DFT results

Q: What does r2SCAN+rVV10 give for NaLiTe (011) [Pnma]?
A: The surface formation energy is 0.47 J/m².

Q: What does r²SCAN give for LaGaBi2 [P6/mmm]?
A: The calculated energy band gap is 0.00 eV.

Q: What does r²SCAN give for Ta2O5 (tantalum(V) oxide) [Pmmn]?
A: The bulk modulus K is 215 GPa.

Task: estimate the r2SCAN+rVV10 with independent particles and HSE06's gap, at long wavelengths result for DySb3S6 [P21/m].
Answer: static birefringence Δn (IPA) 0.265 and static refractive index in the independent-particle approximation 3.02

Q: What does r²SCAN give for Mg2Ni2Ga (101) [C2/c] (without spin polarization)?
A: The surface formation energy is 1.28 J/m².

Task: estimate the r²SCAN result for Sc2MgO (10-14) [R-3m].
Answer: surface formation energy 1.03 J/m²

Q: What does strained cells' levels (r2SCAN, without spin-orbit coupling) give for InSe (indium(II) selenide) [P63mc] (temperature: 600, bands: hse06, carriers: electrons, doping: 19)?
A: The electron DP constant is 3.9 eV.

Q: What does r²SCAN give for La2Pd6Sb [C2/m]?
A: The net spin moment is 0.00 μB per atom.